Computed values

r2SCAN meta-GGA gives an O atom (bonded to 1 In and 3 Zn; 3.26 Å from the defect) at an O vacancy (charge 0; the missing O was bonded to 2 In and 1 Zn; nearest metals Zn at 1.6 Å, In at 1.7 Å, In at 1.8 Å, In at 3.3 Å and Zn at 3.6 Å) in amorphous In-Zn mixed oxide with a molar In-to-Zn ratio of 1:2 (remark: not checked against measurements; a learned potential made the glass; with the core hole its sign may differ) an initial-state O 1s binding-energy shift (relative to its element's mean in the defect-free film) of 0.24 eV and an initial-state O 1s binding-energy shift (relative to the same atom without the defect) of 0.08 eV.
r²SCAN on HSE06 geometries gives the P_N–P_N center in GaN (charge +1, spin 1/2, about Cs symmetry, nucleus: Ga with 2 N at 1.87 Å and 2 P at 2.23 Å, 2.23 Å from the atom with the most spin) (remark: this charge is never the stable one; the isotropic part lacks core polarization; in a test radical the isotropic part was over 25% off the all-electron value) an isotropic ⁶⁹Ga hyperfine coupling a of -46.5 MHz and an axial ⁶⁹Ga hyperfine coupling b (A∥ = a + 2b) of 24.1 MHz.
optB88-vdW//rev-vdW-DF2 gives the reaction SiH3N(CH3)2* → N(CH3)2* + SiH3* on Si-terminated MnP-type RhSi(011) (axes b < a < c) precovered with 3.8 CH2CHCH2 per nm² (periodic surface cell of 1.58 square nanometres) (remark: the same calculation in rev-vdW-DF2 missed its lab check on clean surfaces' barriers; the layer has a lower arrangement that the search missed; the layer rearranges into a higher form than its reference, and a lower one may exist; only an estimate, as no saddle converged) an energy of the transition state less that on the clean surface, both relative to the gas of 0.49 eV.
harmonic transition-state theory on RPBE//rev-vdW-DF2 gives the reaction Ni(tmeda)Cl2* + Al(CH3)3* → Ni(tmeda)Cl* + Al(CH3)3Cl* on Ni(111) (tmeda: tetramethylethylenediamine) (remark: the path may rise further; only an estimate, as no saddle converged) a log10 of the forward rate constant in s⁻¹ (200 °C, per site at unit coverages) of 12.1, a log10 of the forward rate constant in s⁻¹ (300 °C, per site at unit coverages) of 12.2 and a log10 of the forward rate constant in s⁻¹ (400 °C, per site at unit coverages) of 12.3.
HSE06 on r²SCAN geometries predicts that an O atom (bonded to 1 Ga and 3 Zn; 3.07 Å from the defect) at an O vacancy holding one H (charge -1; as H on metal; the missing O was bonded to 1 In, 1 Ga and 1 Zn; nearest metals Zn at 1.5 Å, In at 2.1 Å, Ga at 2.5 Å, Zn at 3.3 Å and Zn at 3.4 Å) in amorphous multicomponent oxide with In, Ga and Zn cations in a mole ratio of 5:1:3 (remark: such values missed their lab check; a learned potential made the glass; it may ionize in a larger cell; metals trap two of the electrons, and in HSE06 such forms are almost never as stable as charge +1) has a quadrupole coupling C_Q of ¹⁷O of 2.88 MHz.
RPBE//rev-vdW-DF2 predicts that the loss of one H atom from adsorbed N2H4 to the Ru(0001) surface, leaving NH2NH* and H*, at a C2H5 precoverage of 5.9 per nm² (periodic surface cell of 1.02 square nanometres) (remark: any barrier to entering the layer is left out) has an energy of the transition state relative to the gas-phase reactant of 1.30 eV.
ωB97M-V/C-PCM//B3LYP-D4 gives aqueous HF/H3O⁺ cleavage of the B-N bond of the B(NH2)2-NHB(NH2)2 cluster, a model of boron nitride (3 additional explicit water molecules, 1 M preassociated etchant, associative pathway) (remark: this method missed its lab check) a Gibbs energy of the fourth intermediate relative to the separated reactants (adduct, 25 °C) of -89.2 kJ/mol, a Gibbs energy of the fifth transition state relative to the separated reactants (B-N breaks, 25 °C) of -38.2 kJ/mol and a Gibbs energy of the product complex relative to the separated reactants (25 °C) of -147.1 kJ/mol.
r2SCAN meta-GGA predicts that HfB2 (space group P6/mmm) (structure type AlB2, tensile axis ∥ [10-10], other σ_ij = 0) has a Young's modulus (at small strain) of 586 GPa.
r2SCAN meta-GGA gives a primary knock-on nitrogen atom in Si2N2O (sinoite structure with c < b < a, coordination 3 Si, 200-atom supercell at 0 K, recoil ≈3° away from [001], 63° from the nearest bond vector, path missing the N atom 4.8 Å ahead by 0.2 Å, one trajectory with a 61.6 eV recoil) (remark: not checked against measurements) a potential energy over the perfect crystal's (at the trajectory's highest frame) of 46.97 eV.
RPBE ΔSCF on r²SCAN+rVV10 geometries gives a surface Ti atom (bonded to 3 N, and to 2 F of the adsorbate; 0.9 Å above the adsorbate-free surface's top heavy atom) beside reacted SF6 (split into F4S (with no bond to the surface) and 2 × F (on Ti)) on TiN(111) with a complete NH monolayer at the would-be N positions (coverage = 1.08/nm2) (remark: its lab check passed, but had no case like this; an idealized termination; its calibration, in a metal, may not carry over; other products may be lower) a core-level Ti 2p3/2 binding energy (from the Fermi level, calibrated to one measured line) of 456.04 eV.
r2SCAN meta-GGA predicts that an In atom (bonded to 6 O; 2.06 Å from the defect) at an O vacancy (charge +2; the missing O was bonded to 4 In; nearest metals In at 2.1 Å, In at 2.2 Å, In at 2.5 Å, In at 2.7 Å and In at 3.0 Å) in amorphous multicomponent oxide with In, Ga and Zn cations in a mole ratio of 10:1:1 (remark: not checked against measurements; a learned potential made the glass; includes a lasting rearrangement of the glass; without the cell's charged background, about 0.2 eV higher per unit of positive charge; with the core hole its sign may differ) has an initial-state In 1s binding-energy shift (relative to its element's mean in the defect-free film) of 0.30 eV and an initial-state In 1s binding-energy shift (relative to the same atom without the defect) of 0.11 eV.
RPBE//r²SCAN+rVV10 predicts that the etch step COF2(g) → COF (on 1 Ge) + F (on 1 Ge) (COF2 breaking its C-F bond) on bare Ge(100), with buckled dimers (p(2×2)) (1.28 nm² cell) (remark: not checked against measurements; the adsorbed state is a chemically bound adduct; the path starts from an adduct) has an adsorption energy before reaction (negative if bound) of 0.20 eV.
HSE06 on r²SCAN geometries predicts that a Zn atom (bonded to 4 O and 1 H; to 4 O without the defect; 2.16 Å from the defect) at interstitial H (charge -1; as H on metal; nearest metals Zn at 1.6 Å, Zn at 1.9 Å, In at 2.0 Å, Zn at 2.2 Å and In at 3.4 Å) in amorphous multicomponent oxide with In, Ga and Zn cations in a mole ratio of 5:1:6 (remark: such values missed their lab check; a learned potential made the glass; usually not the lowest form at this charge) has a quadrupole coupling C_Q of ⁶⁷Zn of -9.2 MHz.
r²SCAN+rVV10 gives a surface C atom (bonded to 3 Si, and to In of the adsorbate; level with the adsorbate-free surface's top heavy atom) beside reacted InMe3 (split into CH3In (on C and Si), CH3 (on Si) and CH3 (on C)) on 4H-SiC (11-20), clean (coverage = 0.93/nm2) (remark: other products may be lower) a shortest bond length C-Si of 1.78 Å, a longest bond length C-Si of 1.93 Å and a bond length C-In (to the adsorbate) of 2.48 Å.
DFT (PBEsol) gives Zn segregated at the Σ3 (112)[1-10] symmetric tilt grain boundary in fcc Ir (areal solute density 1/0.72 nm⁻²) (remark: the same calculation in r2SCAN missed its lab check) a segregation energy from a substitutional site in bulk Ir (negative if bound) (most stable site) of -0.15 eV.
r²SCAN on r²SCAN+rVV10 geometries predicts that a surface W atom (bonded to 10 W, and to C and Co of the adsorbate; level with the adsorbate-free surface's top heavy atom) beside the adsorbed product of the step Co(C5H5)(CO)* → Co(C5H5)* + CO* (earlier: CoCp(CO)2 dissociates at its bond to CO) on bare W(110) surface (coverage = 0.88/nm2) (remark: the product may have lower forms) has a Bader charge of W (ground state) of 0.26 e and a Bader charge of W (with the core hole, counting its charge) of -0.32 e.